Computed values

rhombohedral AsBiSe3 (R3m), 2D slab, 3 ML by HISS (remark: doubtful) → CBM depth below vacuum 5.0 eV
trigonal C2ScSe2Y3 (11-20) (P3m1), film 3.7 angstroms in thickness by r2SCAN+D3(BJ)-ATM → CBM depth below vacuum 2.2 eV
hexagonal HgPbSr (11-20) (P6_3mc), film 7.5 angstroms in thickness by HSE06 → CBM depth below vacuum 3.5 eV
monoclinic Cd4HgS4Te (010) (Cm), film 8.4 angstroms in thickness by PBEsol → CBM depth below vacuum 4.3 eV
tetragonal ClLiO2 (P4_2/ncm), 2D slab, 3 ML by PBEsol+D3(BJ) → CBM depth below vacuum 1.2 eV
GeO6Pd2, neutral O vacancy (V(O)) (next to 2 Ge and 1 Pd) in a sheet, 27-site supercell by HSE06 (remark: doubtful) → CBM depth below vacuum 5.9 eV
trigonal Ge2O6Zr (10-10) (P-31m), film 12.7 angstroms in thickness by PBEsol → CBM depth below vacuum 4.4 eV
monoclinic HfIn2O7Si (010) (Cm), film 13.2 angstroms in thickness by LDA → CBM depth below vacuum 4.6 eV
tetragonal Al2CaSe4 (100) (I422), film 14.9 angstroms in thickness by HSE06 → CBM depth below vacuum 3.1 eV
orthorhombic AgSSrTe2Y (010) (Cmcm), film 21.4 angstroms in thickness by HSE06 → CBM depth below vacuum 2.2 eV
rhombohedral At2Cd (R-3m), 2D slab, 2 ML by TASK → CBM depth below vacuum 3.2 eV
orthorhombic InN4Sc2Y (110) (Imma), film 11.5 angstroms in thickness by r2SCAN → CBM depth below vacuum 2.3 eV
Hf3S3Se2Te, 2D slab by HSEsol → CBM depth below vacuum 4.8 eV
orthorhombic As4Ga5N (100) (Imm2), film 5.8 angstroms in thickness by LDA → CBM depth below vacuum 4.8 eV
Pb5SnS4Se2 (P-3m1), (10-10) surface, 3.6 Å film by SOGGA → CBM depth below vacuum 3.8 eV
rhombohedral AgOSeY (11-20) (R-3m), film 9.9 angstroms in thickness by HISS → CBM depth below vacuum 3.6 eV
orthorhombic AlInO3 (100) (Pnma), film 10.5 angstroms in thickness by HISS+SOC → CBM depth below vacuum 4.0 eV
Ca2PbBr6 (P-31m), (10-11) surface, 9.0 Å film by PBEsol+D3 → CBM depth below vacuum 3.4 eV
trigonal Cd2MgSe3 (11-20) (P-3m1), film 7.9 angstroms in thickness by MS0 → CBM depth below vacuum 4.5 eV
triclinic BaSiTe3 (001) (P-1), film 7.9 angstroms in thickness by HSE06 → CBM depth below vacuum 3.6 eV
orthorhombic AgCs2NbS4 (010) (Fddd), film 7.0 angstroms in thickness by PBEsol → CBM depth below vacuum 2.5 eV
GeO2, (001)-oriented slab, t ≈ 10 Å, outermost O atoms replaced with S by r2SCAN → CBM depth below vacuum 4.9 eV
hexagonal C2SSc4Se (11-20) (P-6m2), film 3.4 angstroms in thickness by HSE06 → CBM depth below vacuum 2.5 eV
Ca3CrN3 (Cmcm), (001) surface, 7.5 Å film by HSE06 → CBM depth below vacuum 2.2 eV
double perovskite BiLuO6Sr2 (010), film 5.9 angstroms in thickness by r2SCAN+D4 → CBM depth below vacuum 3.6 eV
Br6NaRb2Rh, (10-10)-oriented slab, about 13 Å thick, orientation given in the ordered crystal's axes, with potassium in place of the outermost rubidium by LDA → CBM depth below vacuum 4.1 eV
monoclinic Mg6S5Se (010) (C2/m), film 16.6 angstroms in thickness by r2SCAN+D3(BJ) → CBM depth below vacuum 3.0 eV
monoclinic Bi2ClS4Sc (010) (C2/m), film 5.9 angstroms in thickness by vdW-DF-cx → CBM depth below vacuum 4.5 eV
rhombohedral Br2CY2 (R-3m), 2D slab, 1-layer-thick film by HSEsol+SOC → CBM depth below vacuum 4.7 eV
monoclinic AuBiCaSe3 (010) (P2_1/m), film 8.1 angstroms in thickness by PBEsol → CBM depth below vacuum 3.9 eV
rhombohedral O3Sn2 (R-3), 2D slab, 2 ML by LDA → CBM depth below vacuum 2.8 eV
rhombohedral AgLaSeTe (11-20) (R-3m), film 11.8 angstroms in thickness by HISS → CBM depth below vacuum 2.7 eV